- SnPtS2Te2 in Cm, no. 8, neutral vacancy on the platinum sublattice, simulation box of 24 atoms: PBEsol (remark: doubtful) net spin magnetic moment per cell 0.291 μ_B, maximum local spin moment 0.066 μ_B
- ordered CoGe0.25Si0.75 in R3, no. 146, neutral cobalt-on-germanium antisite defect, simulation box of 32 atoms: PBEsol (remark: doubtful: the moment doesn't fit the electron count, so bands are partly filled on this k-mesh) net spin magnetic moment per cell 5.109 μ_B, maximum local spin moment 1.863 μ_B
- GeHfO4 in P6_3mc, no. 186, bismuth substitutional on germanium, 1 in every 6 substituted: PBEsol net spin magnetic moment per cell 1 μ_B, maximum local spin moment 0.156 μ_B
- ZnBi2Se4, arsenic substitutional on selenium (next to 3 Zn) in a sheet, x_As = 25%: PBE (remark: doubtful) net spin magnetic moment per cell 0.184 μ_B, maximum local spin moment 0.035 μ_B
- NaNO2 in Imm2, no. 44, carbon substitutional on nitrogen, x_C = 12.5%: PBE net spin magnetic moment per cell 1.001 μ_B, maximum local spin moment 0.262 μ_B
- InGa3TeSe3 in P3m1, no. 156, antimony substitutional on selenium (site 2 of 3), 1 in every 12 substituted: PBE0 (remark: doubtful) net spin magnetic moment per cell 0.010 μ_B, maximum local spin moment 0.002 μ_B
- ordered In0.25Ga0.75Se in P3m1, no. 156, lead substitutional on gallium (site 3 of 3), 1 in every 12 substituted: PBE+D3(BJ) (remark: doubtful: the moment doesn't fit the electron count, so bands are partly filled on this k-mesh) net spin magnetic moment per cell 0.556 μ_B, maximum local spin moment 0.075 μ_B
- ordered Si0.5Ge0.5 in P2_1, no. 4, neutral hydrogen interstitial defect, simulation box of 32 atoms: LDA (remark: doubtful) net spin magnetic moment per cell 0.000 μ_B, maximum local spin moment 0.000 μ_B
- CaLaAlO4 in I4mm, no. 107, neutral vacancy on the calcium sublattice, simulation box of 35 atoms: PBE+D3 (remark: doubtful) net spin magnetic moment per cell 1.998 μ_B
- Cd3S2Se in C2, no. 5, bismuth substitutional on selenium, 1 in every 4 substituted: r²SCAN+D4 (remark: doubtful: the moment doesn't fit the electron count, so bands are partly filled on this k-mesh) net spin magnetic moment per cell 0.778 μ_B, maximum local spin moment 0.239 μ_B
- willemite-II Si3N4, boron substitutional on silicon, 1 in every 12 substituted: LDA net spin magnetic moment per cell 1.002 μ_B, maximum local spin moment 0.039 μ_B
- ordered In0.5Ga0.5P in P3m1, no. 156, neutral phosphorus-on-gallium antisite defect (site 1 of 3), simulation box of 36 atoms: PBE+D3 (remark: doubtful) net spin magnetic moment per cell 0.189 μ_B, maximum local spin moment 0.019 μ_B
- Pb3SnO4 in P4mm, Cu substituting for Sn, 1 in 4: rev-vdW-DF2 net spin magnetic moment per cell 1 μ_B, maximum local spin moment 0.514 μ_B
- WSeS in P-6m2, no. 187, vanadium substitutional on tungsten (next to 3 S and 3 Se), x_V = 25%: LDA (remark: doubtful: the moment doesn't fit the electron count, so bands are partly filled on this k-mesh) net spin magnetic moment per cell 0.597 μ_B, maximum local spin moment 0.511 μ_B
- ordered CdS0.2Te0.8 in Cm, no. 8, arsenic substitutional on tellurium (site 2 of 4), 1 in every 12 substituted: WC (remark: doubtful) net spin magnetic moment per cell 0.012 μ_B, maximum local spin moment 0.002 μ_B
- GeTi3O8 in C222, no. 21, nitrogen substitutional on oxygen (site 1 of 3), x_N = 12.5%: r2SCAN net spin magnetic moment per cell 1 μ_B, maximum local spin moment 0.538 μ_B
- ordered In1.5Ga0.5O3 in R3, no. 146, cerium substitutional on indium (site 3 of 3), x_Ce = 16.7%: LAK (remark: doubtful: the moment doesn't fit the electron count, so bands are partly filled on this k-mesh) net spin magnetic moment per cell 0.738 μ_B, maximum local spin moment 0.787 μ_B
- Y2Sc4In2CN7 in Fdd2, far pair: PBE (remark: doubtful: the moment doesn't fit the electron count, so bands are partly filled on this k-mesh) net spin magnetic moment per cell 0.857 μ_B, maximum local spin moment 0.115 μ_B
- BaAlSiH in P3m1, no. 156, zinc substitutional on aluminum, ε_biaxial = +0.5%, strain plane (0001) in the ordered-cell basis, doping level 1/9: HSE06 (remark: doubtful) net spin magnetic moment per cell 1 μ_B
- spinel ZnGa2O4 in Fd-3m, no. 227, neutral vacancy on the gallium sublattice, simulation box of 28 atoms: PBE net spin magnetic moment per cell 3 μ_B, maximum local spin moment 0.372 μ_B
- CrO3 in Ama2, no. 40, phosphorus substitutional on oxygen (site 3 of 3), 16.7% P-doped, under -1.2% (001) epitaxial strain: HSE06 net spin magnetic moment per cell 5 μ_B, maximum local spin moment 2.175 μ_B
- MgCd2SeTe2 in P3m1, no. 156, bismuth substitutional on selenium, 1 in every 4 substituted: RPBE net spin magnetic moment per cell 1 μ_B, maximum local spin moment 0.405 μ_B
- K3SbSe4 in R3c, no. 161, chlorine substitutional on selenium (4-fold site), 1 in every 16 substituted: PBEsol net spin magnetic moment per cell 0.996 μ_B, maximum local spin moment 0.139 μ_B
- TaIrO4 in Pmn21, V substituting for Ta, 1 in 4: HSE03 net spin magnetic moment per cell 2 μ_B, maximum local spin moment 1.440 μ_B
- ordered SrSe0.5S0.5 in P4/nmm, no. 129, antimony substitutional on selenium (site 2 of 2), x_Sb = 25%: PBE (remark: doubtful) net spin magnetic moment per cell 0.299 μ_B, maximum local spin moment 0.080 μ_B
- Li4SiO4 in P-1, no. 2, neutral vacancy on the lithium sublattice (site 1 of 4), simulation box of 54 atoms: PBE net spin magnetic moment per cell 1 μ_B, maximum local spin moment 0.127 μ_B
- LiH2N in C2, no. 5, neutral vacancy on the lithium sublattice (14-fold site), simulation box of 32 atoms: LDA net spin magnetic moment per cell 1 μ_B, maximum local spin moment 0.096 μ_B
- wurtzite LiBr in P63mc, neutral Li vacancy, 36-atom cell: r²SCAN+rVV10 net spin magnetic moment per cell 1 μ_B, maximum local spin moment 0.147 μ_B
- alpha-BeI2 in Ibam, no. 72, boron substitutional on beryllium, x_B = 25%: PBE+D3(BJ) (remark: doubtful) net spin magnetic moment per cell 0.250 μ_B, maximum local spin moment 0.079 μ_B
- ordered Sn1.5Si1.5N4 in P-6, no. 174, neutral vacancy on the nitrogen sublattice (next to 1 Si), simulation box of 28 atoms: LDA (remark: doubtful) net spin magnetic moment per cell 0.341 μ_B, maximum local spin moment 0.123 μ_B
- Na3Cl2I in P-3m1, no. 164, sulfur substitutional on iodine, 1 in every 4 substituted: PBEsol0 (remark: doubtful) net spin magnetic moment per cell 1 μ_B
- Al3PAs2 in Cc, neutral Al vacancy (site 2 of 3), 36-atom cell: PBE+D3(BJ) (remark: doubtful: the moment doesn't fit the electron count, so bands are partly filled on this k-mesh) net spin magnetic moment per cell 1.333 μ_B, maximum local spin moment 0.294 μ_B